Simulation summary

Q: What does ωB97M-V/SMD//B3LYP-D4 give for the Ti–N bond-breaking reaction of Ti(OH)₃-NHTi(OH)₃ (a cluster representing an oxidized titanium nitride surface) with Cl⁻ in water (3 further explicit waters, etchant at 1 mol/L, a path on which the metal first binds the new group) (remark: this method missed its lab check; the metal has fewer neighbors than in many solids, so may react far more easily than its film; the metal may hold too few waters; ωB97M-V's barriers on metals are below measured ones; forms with a further bridge, which can be much lower, were left out)?
A: The gas-phase electronic contribution to ΔG‡ at 25 °C is 50.3 kJ mol⁻¹, the solvation contribution to the Gibbs free energy of activation (implicit solvent, 25 °C) is 1.7 kJ mol⁻¹, the ZPE correction to the activation free energy at 25 °C is -15.0 kJ mol⁻¹, the thermal correction to ΔH‡ at 25 °C (ZPE not included) is 2.7 kJ mol⁻¹ and the entropy term (-TΔS) of the free energy barrier at 25 °C is -6.8 kJ mol⁻¹.

Q: What does HSE06 ΔSCF on r²SCAN+rVV10 geometries give for a W atom (bonded to 6 F, and to O of the surface) of intact adsorbed WF6 on pristine monoclinic HfO₂(001) (coverage 0.95 per nm²) (remark: not checked against measurements; the surface is metastable, as it has a lower form; at best metastable, as a reacted form is lower; a bond of the surface opens; less sure, as electrons probably drifted into a level that the hole pulls down; less sure for a transition metal in a compound)?
A: The shift in W 4f7/2 core ionisation energy relative to tungsten attached to 6 F in WF₆ gas is -2.59 eV.

Q: What does HSE06 give for the Ag_Ti defect in cubic perovskite TiSrO₃ (remark: a further charge may be stable)?
A: The highest stable charge state is 1 e and the lowest value of q among the stable charge states is -3 e.

Q: What does PBEsol on r²SCAN+rVV10 geometries give for a short-circuited Ru(0001)/ZrO₂(111)/Ru(0001) capacitor with a polar Pca2_1 film (6 cation planes thick, hcp Ru strained to fit the film, abrupt single-domain model, polarization counted from cubic fluorite, with 1/2 O added for each outermost cation at its top interface, polarized toward the top interface) (remark: not checked against measurements)?
A: The change in conduction band offset at the top electrode relative to the stoichiometric interface is 0.32 eV.

Q: What does LAK on r²SCAN geometries give for an O atom (bonded to 3 In; 2.83 Å from the defect) at an O vacancy (charge 0; the missing O was bonded to 2 In and 1 Ga; nearest metals In at 1.3 Å, In at 1.9 Å, Ga at 2.6 Å, Zn at 3.1 Å and In at 3.9 Å) in In-Ga-Zn oxide (amorphous, 4:1:1 metal atomic ratio) (remark: such values missed their lab check; a learned potential made the glass)?
A: The NQCC C_Q for ¹⁷O is 4.38 MHz.

Task: estimate the transition-state theory on rev-vdW-DF2//r²SCAN+rVV10 result for the etch step (*N)2(*NH)Si(OH) + H2O(g) → (*N)(*NH)Si(OH)2 + *NH (H2O breaking the Si-N back bond (to *N), with a neighbouring group of the surface as the proton's relay) on β-Si₃N₄(0001) (OH: 6.0 nm⁻², NH: 6.0 nm⁻²) (1.50 nm² cell) (remark: r2SCAN+rVV10 missed its lab check on barriers; the saddle may be that of another motion; the surface is metastable, as it has a lower form).
Answer: log base 10 of the number of barrier crossings per second per open site from the gas at 25 °C and 1 Torr -22.1, log base 10 of the number of barrier crossings per second per open site from the gas at 250 °C and 1 Torr -12.0, log base 10 of the number of barrier crossings per second per open site from the gas at 600 °C and 1 Torr -6.4, log10(k/s⁻¹) for barrier crossing from the adsorbed state at 25 °C -20.0, log10(k/s⁻¹) for barrier crossing from the adsorbed state at 250 °C -6.3 and log10(k/s⁻¹) for barrier crossing from the adsorbed state at 600 °C 1.0

Task: estimate the HSE06+D3(BJ) result for an O vacancy with added H near the interface of amorphous Al2O3 on SnO(001) (1.1 Å into the amorphous Al2O3 from interface 1) (remark: one site in one model).
Answer: total spin magnetisation in charge state 0 1 μB, shortest bond distance from the H atom, to a neighbouring Al, charge state 0 1.745 Å, intrinsic atomic orbital charge, H atom, q = 0 -0.24 e and Hirshfeld spin moment of the Al atom carrying the most spin, charge state 0 0.51 μB

Task: estimate the r²SCAN+rVV10 result for the reaction O-Al(OiPr)2* + H2O → O-Al(OH)(OiPr)* + iPrOH (co-reactant's ligand exchange; following O-H* + Al(OiPr)3 → O-Al(OiPr)2* + iPrOH; the grafted Al is bonded to one O and one OH of the surface) on OH-terminated α-cristobalite SiO₂(101) with 4.9 OH nm⁻² as single silanols (1.63 nm² cell) (remark: not checked against measurements).
Answer: adsorption energy prior to reaction (negative values indicate binding) -1.09 eV, reaction energy from separated reactants to separated products 1.18 eV, reaction energy from separated reactants to separated products at the most favorable site found 0.14 eV, E(adsorbed products before desorption) − E(separated reactants) -0.91 eV and desorption energy of the gaseous byproduct 2.09 eV